Computed values

crystal & symmetry & system & theory & calculated band gap [eV] & experiment \\
\hline
Na2NbBiO6 & R-3 & - & HSE06@PBE & 2.70 & - \\
BaO$_2$Zn & P3$_1$21, No. 152 & - & vdW-DF2 & 2.16 & - \\
K2NaAlF6 & Fm-3m & -2.25% biaxial strain in the (111) plane & LDA & 7.57 & - \\
GeSSe & P3m1 & - & r²SCAN+rVV10 & 0.32 & - \\
ordered Ge$_{0.7}$Si$_{0.3}$ & R3m, No. 160 & +1.6% biaxial strain in the (10-10) plane & HSEsol & 0.57 & - \\
AuCa$_2$N & Fm$\bar{3}$m, No. 225 & at 5 GPa & r²SCAN & 0.47 & - \\
Br$_6$CrGa & - & 2D form & r²SCAN & 2.31 & - \\
zincblende CdSe & F$\bar{4}$3m, No. 216 & - & HSE & 1.10 & band gap = 1.7 eV (zincblende, 300 K) \\